At the r²SCAN+rVV10 level, EtOH adsorbed on bare Au(111) (coverage 0.86 per nm², intact) (remark: the real surface's reconstruction is left out) shows a shortest interfacial O-Au bond, adsorbate O to substrate Au of 2.60 Å and a maximum change in C–O bond length upon adsorption of 0.013 Å.